We ran RPBE//r²SCAN+rVV10 on the reaction Hf* + 4 F* + 4 CH3OH(g) → Hf vacancy + Hf(OCH3)4(g) + 4 HF(g) at a top Hf atom (originally bonded to 6 F) on HfF4(100) (1.52 nm² cell) (remark: r2SCAN+rVV10 missed its lab check on which materials etch) and found that its overall reaction energy per removed atom is 2.91 eV.

We ran ωB97M-V//r²SCAN+rVV10 on the reaction Ni* + 2 Cl* + CH4(g) → NiCl(CH3)(g) + HCl(g) at the added Ni atom (originally bonded to 4 Cl) on NiCl₂(101̄4) + 1 NiCl₂ unit (1.44 nm² cell) (remark: r2SCAN+rVV10 missed its lab check on which materials etch) and found that its overall reaction energy per removed atom is 3.26 eV.

We ran rev-vdW-DF2//r²SCAN+rVV10 on the reaction Hf* + 4 F* + 3 HCl(g) → Hf vacancy + HfFCl3(g) + 3 HF(g) at a top Hf atom (originally bonded to 6 F) on amorphous HfF₄ (1.39 nm² cell) (remark: r2SCAN+rVV10 missed its lab check on which materials etch; one site of one small amorphous model) and found that its overall reaction energy per removed atom is 2.86 eV.

We ran rev-vdW-DF2//r²SCAN+rVV10 on the etch reaction 1/2 Fe2O3(s) + 3 Hacac(g) → Fe(acac)3(g) + 1.5 H2O(g) of bulk crystalline Fe₂O₃ in R-3c (remark: only r2SCAN+rVV10 has a lab check's verdict; another spin state is close in energy) and found that its overall reaction energy per removed atom is 0.39 eV.

We ran r²SCAN+rVV10 on the reaction Al* + 3 F* + 2 H2O(g) → Al vacancy + AlF(OH)2(g) + 2 HF(g) at a top Al atom (originally bonded to 3 O and 3 F) on surface-fluorinated α-Al₂O₃(0001), 15.3 F nm⁻² (1.37 nm² cell) (remark: this method missed its lab check on which materials etch) and found that its overall reaction energy per removed atom is 5.79 eV.

We ran HSE06-D3(BJ)//r²SCAN+rVV10 on the etch reaction ZrF4(s) + CF3COOH(g) → ZrF3(CF3COO)(g) + HF(g) of bulk ZrF4 in C2/c (remark: only r2SCAN+rVV10 has a lab check's verdict) and found that its overall reaction energy per removed atom is 2.57 eV.

When the reaction Al* + 3 F* + 2 Sn(acac)2(g) → AlF(acac)2(g) + 2 SnF(acac)(g) at the added Al atom (originally bonded to 5 F) on α-AlF₃(011̄2) with one extra AlF₃ formula unit (1.92 nm² cell) is calculated with ωB97M-V//r²SCAN+rVV10 (remark: r2SCAN+rVV10 missed its lab check on which materials etch), the overall reaction energy per removed atom is 1.84 eV.

When the etch reaction GaF3(s) + 2 CH4(g) → GaF(CH3)2(g) + 2 HF(g) of bulk crystalline GaF₃ in R-3c is calculated with r²SCAN+rVV10, the overall reaction energy per removed atom is 4.55 eV.

We ran rev-vdW-DF2//r²SCAN+rVV10 on the reaction Hf* + 4 Cl* + H2(g) → Hf vacancy + HfHCl3(g) + HCl(g) at a top Hf atom (originally bonded to 4 O and 3 Cl) on Cl-terminated (1̄11) surface of monoclinic HfO₂ with 9.2 Cl atoms per nm² (1.31 nm² cell) (remark: r2SCAN+rVV10 missed its lab check on which materials etch; includes the strain of a crowded layer; may include a rearrangement of the surface) and found that its overall reaction energy per removed atom is 2.75 eV.

When the etch reaction Mo(s) + 3 CO(g) → Mo(CO)3(g) of elemental Mo in bulk form in Im-3m is calculated with RPBE//r²SCAN+rVV10 (remark: only r2SCAN+rVV10 has a lab check's verdict), the overall reaction energy per removed atom is -0.04 eV.

We ran RPBE//r²SCAN+rVV10 on the reaction Zn* + 2 F* + 2 CO(g) → Zn vacancy + ZnF2(CO)2(g) at a top Zn atom (originally bonded to 5 F) on ZnF2(110) (1.65 nm² cell) (remark: not checked against measurements) and found that its overall reaction energy per removed atom is 1.70 eV.

When the etch reaction MgO(s) + 2 H(Me2amd)(g) → Mg(Me2amd)2(g) + H2O(g) (Me2amd = N,N'-dimethylacetamidinate) of bulk crystalline MgO in Fm-3m is calculated with r²SCAN+rVV10, the overall reaction energy per removed atom is 2.09 eV.

We ran rev-vdW-DF2//r²SCAN+rVV10 on the reaction In* + 3 F* + 3 CH4(g) → In vacancy + In(CH3)3(g) + 3 HF(g) at a top In atom (originally bonded to 3 O and 3 F) on fluorinated bixbyite In₂O₃(111), F areal density 3.4 × 10¹⁴ cm⁻² (1.78 nm² cell) (remark: r2SCAN+rVV10 missed its lab check on which materials etch) and found that its overall reaction energy per removed atom is 8.08 eV.

When the reaction Sn* + 4 F* + 3 SiCl4(g) → Sn vacancy + SnFCl3(g) + 3 SiFCl3(g) at a top Sn atom (originally bonded to 5 O and 1 F) on fluorinated rutile SnO2(110), with 9.3 F per nm² (1.29 nm² cell) is calculated with ωB97M-V//r²SCAN+rVV10 (remark: r2SCAN+rVV10 missed its lab check on which materials etch; sensitive to the slab's thickness), the overall reaction energy per removed atom is 3.20 eV.

We ran r²SCAN+rVV10 on the reaction Li* + F* + H2(g) → Li vacancy + LiH(g) + HF(g) at a top Li atom (originally bonded to 5 F) on LiF(100) facet (1.18 nm² cell) (remark: this method missed its lab check on which materials etch) and found that its overall reaction energy per removed atom is 6.30 eV.

We ran rev-vdW-DF2//r²SCAN+rVV10 on the reaction La* + 3 F* + CH3COOH(g) → La vacancy + LaF2(CH3COO)(g) + HF(g) at a top La atom (originally bonded to 9 F) on LaF₃(0001) facet (1.33 nm² cell) (remark: r2SCAN+rVV10 missed its lab check on which materials etch) and found that its overall reaction energy per removed atom is 5.16 eV.

We ran RPBE//r²SCAN+rVV10 on the reaction Sr* + 2 F* + 2 SiH4(g) → Sr vacancy + SrH2(g) + 2 SiH3F(g) at a top Sr atom (originally bonded to 7 F) on SrF₂(111) facet (1.29 nm² cell) (remark: r2SCAN+rVV10 missed its lab check on which materials etch) and found that its overall reaction energy per removed atom is 7.53 eV.

When the etch reaction MgCl2(s) + 2 CH4(g) → Mg(CH3)2(g) + 2 HCl(g) of bulk MgCl2 in R-3m is calculated with HSE06-D3(BJ)//r²SCAN+rVV10 (remark: only r2SCAN+rVV10 has a lab check's verdict), the overall reaction energy per removed atom is 7.32 eV.

We ran ωB97M-V//r²SCAN+rVV10 on the reaction Zn* + 2 HCl(g) + 2 pyridine(g) → Zn vacancy holding 2 H + ZnCl2(py)2(g) (py = pyridine) at a top Zn atom (originally bonded to 3 O) on pristine wurtzite ZnO(101̄0) (1.34 nm² cell) (remark: not checked against measurements) and found that its overall reaction energy per removed atom is -3.34 eV.

When the reaction Cu* + Cl* + CH3COOH(g) → Cu vacancy + Cu(CH3COO)(g) + HCl(g) at a top Cu atom (originally bonded to 3 Cl) on CuCl(110) facet (1.60 nm² cell) is calculated with r²SCAN+rVV10 (remark: this method missed its lab check on which materials etch; the whole slab distorted, so it may not be the real surface), the overall reaction energy per removed atom is 3.97 eV.

We ran ωB97M-V//r²SCAN+rVV10 on the reaction Hf* + 4 F* + 4 HCOOH(g) → Hf vacancy + Hf(HCOO)4(g) + 4 HF(g) at a top Hf atom (originally bonded to already come out onto the surface, 6.3 Å from its site, and has 6 F) on fluorinated (1̄11) facet of m-HfO₂ carrying 18.3 F per square nanometre (in a rebuilt form of the surface, 1.31 nm² cell) (remark: r2SCAN+rVV10 missed its lab check on which materials etch; the surface has many rebuilt forms, and lower ones may exist; the surface is metastable, as it has a lower form) and found that its overall reaction energy per removed atom is 3.43 eV.

We ran rev-vdW-DF2//r²SCAN+rVV10 on the reaction Ni* + 2 F* + HCl(g) → Ni vacancy + NiFCl(g) + HF(g) at a top Ni atom (originally bonded to 5 F) on NiF₂(110) facet (1.20 nm² cell) (remark: r2SCAN+rVV10 missed its lab check on which materials etch; its electronic state is in doubt) and found that its overall reaction energy per removed atom is 3.52 eV.

When the reaction Ni* + 2 HCl(g) + 2 NMe3(g) → Ni vacancy holding 2 H + NiCl2(NMe3)2(g) at a top Ni atom (originally bonded to 5 O) on adsorbate-free NiO(100) (1.38 nm² cell) is calculated with r²SCAN+rVV10 (remark: not checked against measurements), the overall reaction energy per removed atom is -2.03 eV.

When the etch reaction Co(s) + CO(g) → Co(CO)(g) of bulk Co in P63/mmc is calculated with rev-vdW-DF2//r²SCAN+rVV10 (remark: only r2SCAN+rVV10 has a lab check's verdict), the overall reaction energy per removed atom is 3.04 eV.

When the reaction Mg* + 2 F* + Hacac(g) → Mg vacancy + MgF(acac)(g) + HF(g) at a top Mg atom (originally bonded to 5 F) on MgF₂(110) facet (1.58 nm² cell) is calculated with RPBE//r²SCAN+rVV10 (remark: r2SCAN+rVV10 missed its lab check on which materials etch), the overall reaction energy per removed atom is 3.68 eV.

When the etch reaction InF3(s) + Hhfac(g) → InF2(hfac)(g) + HF(g) of bulk InF3 in R-3c is calculated with r²SCAN+rVV10, the overall reaction energy per removed atom is 2.85 eV.

When the reaction Ru* + HCOOH(g) → Ru(HCOO)(g) + 0.5 H2(g) at the added Ru atom (originally bonded to 3 Ru) on Ru(0001) surface with an adatom (1.57 nm² cell) is calculated with RPBE//r²SCAN+rVV10 (remark: not checked against measurements; its electronic state is in doubt), the overall reaction energy per removed atom is 3.52 eV.

We ran RPBE//r²SCAN+rVV10 on the reaction Ca* + 2 F* + HBr(g) → Ca vacancy + CaFBr(g) + HF(g) at a top Ca atom (originally bonded to 7 F) on CaF₂(111) facet (1.52 nm² cell) (remark: r2SCAN+rVV10 missed its lab check on which materials etch) and found that its overall reaction energy per removed atom is 4.44 eV.

When the etch reaction CoCl2(s) + DME(g) → CoCl2(DME)(g) (DME = 1,2-dimethoxyethane) of bulk crystalline CoCl₂ in R-3m is calculated with HSE06-D3(BJ)//r²SCAN+rVV10 (remark: only r2SCAN+rVV10 has a lab check's verdict), the overall reaction energy per removed atom is 0.94 eV.

When the reaction Sn* + 4 F* + Hacac(g) → Sn vacancy + SnF3(acac)(g) + HF(g) at a top Sn atom (originally bonded to 6 F) on SnF₄(001) facet (1.65 nm² cell) is calculated with RPBE//r²SCAN+rVV10 (remark: r2SCAN+rVV10 missed its lab check on which materials etch), the overall reaction energy per removed atom is 1.33 eV.

When the reaction Mn* + 2 Cl* + 2 CO(g) → Mn vacancy + MnCl2(CO)2(g) at a top Mn atom (originally bonded to 5 Cl) on MnCl2(10-14) (1.58 nm² cell) is calculated with HSE06-D3(BJ)//r²SCAN+rVV10 (remark: not checked against measurements; another spin state is close in energy), the overall reaction energy per removed atom is 2.35 eV.